Computed values

Q: What does GGA-PBEsol give for the CoFeTe₂ (100) surface (Imm2) (5.9 Å slab)?
A: The mean nearest-neighbor separation is 2.432 Å, the film thickness (nucleus to nucleus) is 4.159 Å and the minimum distance between any two atoms is 2.327 Å.

Q: What does DFT-LDA give for AlGaP₂ (P1)?
A: The a-axis length is 3.836 Å, the cell parameter along the b axis is 8.565 Å and the c-axis length is 10.14 Å.